Calculations on Tl2Sn2S3 (C2/c) with r²SCAN+rVV10 yield a ρ of 6.44 g/cc, an energy relative to competing phases of -9 meV atom⁻¹ and an energy of cohesion of 3.47 eV per atom. Experiment gives Tl2Sn2S3 (monoclinic) a density of 6.55 g/cm³ (X-ray).
With r2SCAN, we obtain for tetragonal Al1 Au2 Ge1 La1 (P4/nmm) a ρ of 10.11 g/cc, an energy relative to competing phases of -26 meV atom⁻¹, an energy of cohesion of 4.42 eV per atom and a density of states at the Fermi level of 0.34 per eV per atom.
With r²SCANh, we obtain for Zn15BeTi16O48 (R3) a ρ of 5.18 g/cc and an energy relative to competing phases of 49 meV atom⁻¹.
With r2SCAN, we obtain for orthorhombic Ge1 Pt1 S1 (Pca2₁) a high-frequency dielectric constant ε_∞ (r2SCAN) of 15.63.
Calculations on hexagonal Sb3 Zr5 (P6₃/mcm) with r2SCAN yield a γ (most stable face and termination) of 0.80 J/m^2.
Calculations on cubic ScB₁₂(311) surface with r2SCAN yield a surface energy γ of 2.91 J/m^2.
With r2SCAN, we obtain for monoclinic C1 Ta1 Ti1 (C2/m) a ρ of 9.96 g/cc, an energy relative to competing phases of 46 meV atom⁻¹, an energy of cohesion of 7.41 eV per atom and a density of states at the Fermi level of 0.48 per eV per atom.
Calculations on trigonal Os1 Pt3 Sn2 Te6(0001) surface (P3̄m1) with r²SCAN+rVV10 yield a vacuum work function of 4.69 eV.
Calculations on ScAlO₃ perovskite (Pnma) with an optimally tuned hybrid (PBE-based) yield a computed smallest vertical gap minus fundamental gap at the optimally tuned hybrid level of 0.17 eV, a tuned short-range Hartree–Fock exchange fraction of 30.3 % and a Wannier spread Ω of the orbital used for tuning of 0.99 Å².
Calculations on rhombohedral Bi1 Mg1 O3 (R3) with r2SCAN yield a bulk modulus K of 123 GPa.
Calculations on a S substitutional on Ge in zinc blende Ge₀.₅Si₀.₅ with the study of a defect in HSE06 (with r²SCAN's lattice and size correction) yield a donor level below the CBM (HSE06) of 0.27 eV and a HSE06 depth of the defect's deepest level from the nearer band edge of 0.41 eV.
Calculations on ZnAl₂O₄ spinel with diffusion Monte Carlo on cohesion (with LDA's fixed nodes) yield a diffusion Monte Carlo cohesive energy of 5.68 eV per atom.